Computed values

Y6PSe3S2 (C2/m), neutral nitrogen interstitial, 36-atom cell
functional: rev-vdW-DF2
density of states within about 0.4 eV of the Fermi level: 0.327 states/eV per atom

ordered Zr0.625Ti0.375N (P4/mmm), phosphorus-for-nitrogen substitution (site 2 of 5), 6.25% P
functional: r2SCAN+SOC
density of states within about 0.4 eV of the Fermi level: 0.390 states/eV per atom

GaAgSc (P6_3/mmc)
functional: r2SCAN meta-GGA
density of states within about 0.4 eV of the Fermi level: 0.625 states/eV per atom

RhIr (Pmmn), neutral rhodium-site vacancy, 32-atom cell
functional: HSE06 hybrid DFT
density of states within about 0.4 eV of the Fermi level: 0.799 states/eV per atom

MoTiW2Te8 (Pmm2), bismuth-for-titanium substitution, 1 in 4
functional: rVV10
density of states within about 0.4 eV of the Fermi level: 0.419 states/eV per atom

Ta2Hf5C7 (P-1)
functional: HSE06 hybrid DFT
density of states within about 0.4 eV of the Fermi level: 0.159 states/eV per atom

Pt2Ag3 (R-3m)
functional: r2SCAN meta-GGA
density of states within about 0.4 eV of the Fermi level: 0.375 states/eV per atom

VNbO4 (I-4m2), Sn substituting for Nb, 11.1% Sn
functional: DFT-LDA
density of states within about 0.4 eV of the Fermi level: 0.518 states/eV per atom
spin polarisation near the Fermi level: 88.38 %
net spin moment of the cell: 16.06 μB
largest spin moment on one atom: 1.653 μB

V3Zn2O8 (C2/m), niobium-for-vanadium substitution (site 1 of 2), 1 in 6
functional: DFT (PBEsol)
density of states within about 0.4 eV of the Fermi level: 0.323 states/eV per atom
spin polarisation near the Fermi level: 38.44 %
net spin moment of the cell: 1.964 μB
largest spin moment on one atom: 1.060 μB

Al3C (R-3m), germanium-for-aluminum substitution (12-fold site), 1 in 21
functional: SCAN
density of states within about 0.4 eV of the Fermi level: 0.212 states/eV per atom

NbTi4Ge3 (I4/mcm)
functional: DFT (PBEsol)
density of states within about 0.4 eV of the Fermi level: 0.867 states/eV per atom

Sc4CNO2 (I4/mmm), neutral oxygen-site vacancy, 40-atom cell
functional: DFT (PBEsol)
density of states within about 0.4 eV of the Fermi level: 0.215 states/eV per atom